Calculated properties

| formula | symmetry | functional | result |
|---|---|---|---|
| LaPd2P2 | P4/nmm | DFT-r2SCAN | rigidity modulus 52.3 GPa; Young's modulus of elasticity 139 GPa; Poisson ratio 0.32; density 7.62 g/cm^3; bulk modulus under hydrostatic loading 131 GPa; universal anisotropy index A^U 0.15 |
| RbNa2CeCl6 | R3 | r2SCAN+U shifted to the HSE06 gap | long-wavelength limit of the optical refractive index n_∞ 1.55; electronic dielectric constant 2.40; real refractive index (589 nm) 1.56; Δn(λ → ∞) 0.003; Δn(589 nm) 0.003; ν_d 61 |